{"compound": "trigonal ordered Ga0.5Al0.25In0.25Se0.5S0.5", "space_group": "P3m1, no. 156", "system": "superlattice, 2/2 stacking", "method": "rev-vdW-DF2", "E_form [eV atom⁻¹]": -0.67}
{"compound": "trigonal ordered SnZn0.5Cd0.5Te2", "space_group": "P3m1, no. 156", "system": "superlattice, 1/1 stacking", "method": "r2SCAN+rVV10", "E_form [eV atom⁻¹]": -0.25}
{"compound": "Hf2NiCu3AlGa", "space_group": "P3m1", "system": "3 + 3 superlattice", "method": "GGA-PBEsol", "E_form [eV atom⁻¹]": -0.41}
{"compound": "cubic TiFeIrGa", "space_group": "F-43m, no. 216", "method": "WC", "remark": "doubtful: it includes the strain energy of another functional's geometry", "E_form [eV atom⁻¹]": -0.66}
{"compound": "MnFeCo6Ga4", "space_group": "Cmmm", "system": "1 + 1 superlattice", "method": "PET-OMat-S (machine-learned potential)", "E_form [eV atom⁻¹]": -0.22}
{"compound": "orthorhombic LaCoNi", "space_group": "Imma, no. 74", "method": "r2SCAN meta-GGA", "remark": "doubtful: it includes the strain energy of another functional's geometry", "E_form [eV atom⁻¹]": -0.10}
{"compound": "hexagonal AgAuIn4", "space_group": "P-6m2, no. 187", "system": "superlattice, 3/3 stacking", "method": "r2SCAN meta-GGA", "E_form [eV atom⁻¹]": -0.07}
{"compound": "zinc-blende CoN", "method": "GGA-PBEsol", "E_form [eV atom⁻¹]": -0.04}